Simulation summary

Q: What does r2SCAN molecular dynamics give for the Si primary knock-on atom (PKA) in Si (silicon) (Fd-3m, cubic) (bonded to 4 Si, 144-atom cell at 0 K, kicked along [0.29 0 -1], 44° from pointing at a bonded neighbour, on a line that passes 1.4 Å from the Si atom 4.3 Å ahead, one trajectory after a recoil of 24.8 eV)?
A: The kinetic energy of the struck atom (at 36.24 fs) is 3.62 eV, the kinetic energy of the struck atom (at 55.14 fs) is 0.33 eV and the kinetic energy of the struck atom (at 82.2 fs) is 0.34 eV.

Task: estimate the r2SCAN molecular dynamics result for the N primary knock-on atom (PKA) in AlN (aluminum nitride) (P6<sub>3</sub>mc, hexagonal) (wurtzite structure, bonded to 4 Al, 192-atom cell at 0 K, kicked about 3° off [0001], 69° from pointing at a bonded neighbour, on a line that passes 0.2 Å from the Al atom 3.1 Å ahead, one trajectory after a recoil of 74 eV).
Answer: kinetic energy of the struck atom (at 25.91 fs) 5.88 eV, kinetic energy of the struck atom (at 38.98 fs) 0.78 eV, kinetic energy of the struck atom (at 60.11 fs) 0.79 eV, kinetic energy of the struck atom (at 86.79 fs) 0.31 eV, kinetic energy of the struck atom (at 131.58 fs) 1.02 eV and kinetic energy of the struck atom (at 195.49 fs) 0.34 eV

Task: estimate the r2SCAN molecular dynamics result for a recoiling Ge atom in Ge (Fd-3m) (bonded to 4 Ge, 144-atom cell at 0 K, kicked along [-1 -0.52 -0.09], 43° from pointing at a bonded neighbour, on a line that passes 1.2 Å from the Ge atom 3.8 Å ahead, one trajectory after a recoil of 17.2 eV).
Answer: kinetic energy of the struck atom (at 62.21 fs) 1.94 eV, kinetic energy of the struck atom (at 87.85 fs) 0.73 eV, kinetic energy of the struck atom (at 131.15 fs) 0.18 eV, kinetic energy of the struck atom (at 198.65 fs) 0.08 eV, kinetic energy of the struck atom (at 301.12 fs) 0.79 eV and kinetic energy of the struck atom (at 447.12 fs) 0.22 eV

Task: estimate the r2SCAN molecular dynamics result for a recoiling Ge atom in SiGe (F-43m) (bonded to 4 Si, 144-atom cell at 0 K, kicked along [1 0.08 0.09], 55° from pointing at a bonded neighbour, on a line that passes 1.4 Å from the Si atom 4.4 Å ahead, one trajectory after a recoil of 20.6 eV).
Answer: kinetic energy of the struck atom (at 5.9 fs) 19.50 eV, kinetic energy of the struck atom (at 9.05 fs) 18.27 eV, kinetic energy of the struck atom (at 12.31 fs) 16.88 eV, kinetic energy of the struck atom (at 17.45 fs) 15.00 eV, kinetic energy of the struck atom (at 26.65 fs) 12.98 eV and kinetic energy of the struck atom (at 40.46 fs) 11.08 eV

Q: What does r2SCAN molecular dynamics give for the O primary knock-on atom (PKA) in MgO (magnesium oxide) (Fm-3m, cubic) (bonded to 6 Mg, 184-atom cell at 0 K, kicked about 3° off [110], 44° from pointing at a bonded neighbour, on a line that passes 0.2 Å from the O atom 3.0 Å ahead, one trajectory after a recoil of 20.6 eV)?
A: The kinetic energy of the struck atom (at 27.66 fs) is 1.14 eV, the kinetic energy of the struck atom (at 43.52 fs) is 0.41 eV, the kinetic energy of the struck atom (at 62.27 fs) is 0.12 eV, the kinetic energy of the struck atom (at 92.27 fs) is 0.24 eV, the kinetic energy of the struck atom (at 139.59 fs) is 0.07 eV and the kinetic energy of the struck atom (at 208.84 fs) is 0.08 eV.

Task: estimate the r2SCAN molecular dynamics result for the N primary knock-on atom (PKA) in Si<sub>3</sub>N<sub>4</sub> (silicon nitride) (β-Si3N4 structure, off the threefold axes, bonded to 3 Si, 182-atom cell at 0 K, kicked along [-0.5 1 -0.5 -0.02], 62° from pointing at a bonded neighbour, on a line that passes 0.0 Å from the N atom 4.8 Å ahead, one trajectory after a recoil of 29.7 eV).
Answer: kinetic energy of the struck atom (at 293.65 fs) 0.05 eV

Q: What does r2SCAN molecular dynamics give for the O primary knock-on atom (PKA) in HfO<sub>2</sub> (hafnium oxide) (monoclinic baddeleyite structure, axes a < b < c, β = 99°, bonded to 4 Hf, 192-atom cell at 0 K, kicked along [1 0.07 0.37], 61° from pointing at a bonded neighbour, on a line that passes 0.9 Å from the O atom 2.8 Å ahead, one trajectory after a recoil of 27.1 eV)?
A: The kinetic energy of the struck atom (at 28.56 fs) is 5.73 eV, the kinetic energy of the struck atom (at 42.1 fs) is 5.82 eV, the kinetic energy of the struck atom (at 62.23 fs) is 2.59 eV, the kinetic energy of the struck atom (at 95.34 fs) is 0.45 eV, the kinetic energy of the struck atom (at 138.47 fs) is 0.20 eV and the kinetic energy of the struck atom (at 210.56 fs) is 0.09 eV.

Task: estimate the r2SCAN molecular dynamics result for the As primary knock-on atom (PKA) in GaAs (gallium arsenide) (F-43m, cubic) (bonded to 4 Ga, 144-atom cell at 0 K, kicked along [0.32 -0.48 1], 26° from pointing at a bonded neighbour, on a line that passes 1.1 Å from the Ga atom 2.2 Å ahead, one trajectory after a recoil of 17.2 eV).
Answer: kinetic energy of the struck atom (at 59.69 fs) 2.35 eV, kinetic energy of the struck atom (at 90.6 fs) 0.39 eV, kinetic energy of the struck atom (at 137.38 fs) 0.07 eV, kinetic energy of the struck atom (at 204.88 fs) 0.04 eV, kinetic energy of the struck atom (at 302.38 fs) 0.10 eV and kinetic energy of the struck atom (at 452.38 fs) 0.47 eV

Q: What does r2SCAN molecular dynamics give for the C primary knock-on atom (PKA) in SiC (silicon carbide) (F-43m, cubic) (bonded to 4 Si, 184-atom cell at 0 K, kicked along [0.75 0.4 1], 54° from pointing at a bonded neighbour, on a line that passes 1.0 Å from the C atom 2.9 Å ahead, one trajectory after a recoil of 27.1 eV)?
A: The kinetic energy of the struck atom (at 2.16 fs) is 25.21 eV, the kinetic energy of the struck atom (at 3.24 fs) is 23.42 eV, the kinetic energy of the struck atom (at 4.92 fs) is 20.66 eV, the kinetic energy of the struck atom (at 7.31 fs) is 17.65 eV, the kinetic energy of the struck atom (at 10.59 fs) is 14.01 eV and the kinetic energy of the struck atom (at 15.87 fs) is 8.16 eV.

Q: What does r2SCAN molecular dynamics give for a recoiling C atom in C (Fd-3m) (bonded to 4 C, 184-atom cell at 0 K, kicked along [0.69 1 -0.38], 54° from pointing at a bonded neighbour, on a line that passes 0.8 Å from the C atom 4.3 Å ahead, one trajectory after a recoil of 46.9 eV)?
A: The kinetic energy of the struck atom (at 2.46 fs) is 39.89 eV, the kinetic energy of the struck atom (at 3.31 fs) is 36.45 eV, the kinetic energy of the struck atom (at 5.11 fs) is 30.08 eV, the kinetic energy of the struck atom (at 7.08 fs) is 22.31 eV, the kinetic energy of the struck atom (at 10.61 fs) is 10.84 eV and the kinetic energy of the struck atom (at 16.54 fs) is 5.19 eV.